| formula | space group | system | theory | remark | result |
|---|---|---|---|---|---|
| La₆SiGe₂Se₃ | C2/m | neutral point defect V_{Ge}, periodic cell with 36 atoms | r²SCAN | - | total spin moment per cell 0.003 Bohr magnetons; largest atomic spin magnetic moment 0.048 Bohr magnetons |
| Co₁₂Zr₂Si₇ | P-6 | point defect In_{Si} (site 1 of 3), 1/14 substitution | BEEF-vdW | doubtful: the moment doesn't fit the electron count, so bands are partly filled on this k-mesh | total spin moment per cell 1.298 Bohr magnetons; largest atomic spin magnetic moment 0.101 Bohr magnetons |
| rock-salt stannous telluride | Fm-3m | point defect Mo_{Sn}, 1/16 substitution | PBEsol | doubtful: the moment doesn't fit the electron count, so bands are partly filled on this k-mesh | total spin moment per cell 3.265 Bohr magnetons; largest atomic spin magnetic moment 2.259 Bohr magnetons |
| In₆NPAs₄ | Pm | neutral point defect V_{In} (site 1 of 6), periodic cell with 24 atoms | PBEsol | doubtful: the moment doesn't fit the electron count, so bands are partly filled on this k-mesh | total spin moment per cell 0.775 Bohr magnetons; largest atomic spin magnetic moment 0.181 Bohr magnetons |
| B₃P₂Sb | P3m1 | neutral point defect V_{P} (site 4 of 4), periodic cell with 48 atoms | r²SCAN | - | total spin moment per cell 1 Bohr magnetons |
| PbTiO₄ | I4₁md | neutral point defect V_{Ti}, periodic cell with 24 atoms | DD-RSH-CAM | doubtful: the cell's symmetry or starting geometry may have kept it from a lower structure | total spin moment per cell 4 Bohr magnetons |
| chalcopyrite copper aluminium disulphide | - | point defect Ti_{Cu}, 1/8 substitution | HLE16 | - | total spin moment per cell 3 Bohr magnetons; largest atomic spin magnetic moment 2.148 Bohr magnetons |
| VTi₂O₅ | C2/c | point defect Sn_{Ti}, 1/8 substitution | r²SCAN | - | total spin moment per cell 12 Bohr magnetons; largest atomic spin magnetic moment 2.016 Bohr magnetons |